Computed values

Crystal & Symmetry & Functional & Atomic volume [Å³ per atom] \\
\hline
monoclinic TiTaVSi$_6$ & P2 & DFT-PBEsol & 13.6 \\